When beta-nickel monoaluminide(110) (8.2 Å film) is calculated with EAM (force field), the specific surface energy is 1.9 J/m2. We ran DFT-PBEsol on the (0001) surface of β-Ge3N4 [P63/m] (4.6 Å film) and found that its valence band maximum below the vacuum level is 6.1 eV. We ran rVV10 on SnPb₃O₄ [I4mm] and found that its length of lattice vector a is 5.693 Å and its c is 10.00 Å. We ran PBE+D3 on ordered Mg₀.₅Zn₀.₅O [Pmn2₁] (remark: doubtful: it includes the strain energy of another functional's geometry) and found that its E_form is -2.0 eV per atom. We ran MACE-MPA-0 (machine-learned potential) on ordered Hf₀.₅Ti₀.₅Si₂ [F222] and found that its bulk modulus B_0 is 154 GPa. Experiment gives MgO (Fm-3m) an ionisation energy of 9.1 eV (UPS). We ran PBEsol+D3(BJ) on the (110) facet of periclase (magnesium oxide) (13.5 Å film) and found that its valence band maximum below the vacuum level is 4.7 eV. When InGaPAs(100) [Pmn2₁] (8.3 Å film) is calculated with HSE06@PBE, the CBM depth below vacuum is 3.7 eV. We ran PET-OMat-S (machine-learned potential) on Co₃Fe [Pm3̄m] and found that its G_Hill is 76.09 GPa, its E_VRH is 200.5 GPa, its elastic stiffness coefficient c11 is 234.8 GPa, its elastic stiffness coefficient c12 is 156.7 GPa, its elastic stiffness coefficient c44 is 118.7 GPa and its VRH Poisson's ratio is 0.317. When TiMoN₂(112̄0) [P6̄m2] (7.2 Å film) is calculated with DFT-PBE, the density of electronic states g(E) within roughly 0.2 eV on either side of the Fermi level is 0.782 states/eV per atom. When GeSiO4 [P21/c] is calculated with DFT-PBE, the length of lattice vector a is 5.168 Å, the lattice constant b is 4.367 Å and the c is 5.168 Å. When the Cl(S) defect (next to 3 Mo) in MoVS₄ [P6̄m2] (1 in 16) is calculated with PBE+D3(BJ), the density of electronic states g(E) within roughly 0.4 eV on either side of the Fermi level is 0.415 states/eV per atom, the electron spin polarization in an energy window around E_F is -8.52 %, the net spin magnetisation per cell is 1.291 μB and the max. atomic spin moment m_s is 0.294 μB. We ran r²SCAN+D3(BJ) on Sb₂OS₂ (antimony oxysulfide) [C2/m] and found that its hole eff. mass (directional harmonic avg.) is 1.413 m₀.